First-principles data

rhombohedral LuScO₃ (space group R3̄) by r2SCAN -> shear modulus G 81 GPa, modulus of elasticity 210 GPa
monoclinic Pb₂GeS₄ (space group P2₁) by r²SCAN+rVV10 -> shear modulus G 14 GPa, modulus of elasticity 36 GPa
tetragonal AgInSiSe₄ (space group I4̄) by r²SCAN+rVV10 -> shear modulus G 19 GPa, modulus of elasticity 49 GPa
1T-SiTe₂ by r²SCAN+rVV10 -> shear modulus G 12 GPa, modulus of elasticity 31 GPa